Computed values

| Crystal | Space group | Case | Theory | Result |
|---|---|---|---|---|
| Zn₃LaSi₂ | P6/mmm, No. 191 | neutral silicon vacancy defect, 36-atom supercell, referenced to the pure elements | PET-OMat-S (machine-learned potential) | formation energy E_f -0.37 eV |
| Al₄GaAsSb₄(010) surface | P1, No. 1 | 6.5 Å thick | PBE | electron affinity χ 4.80 eV |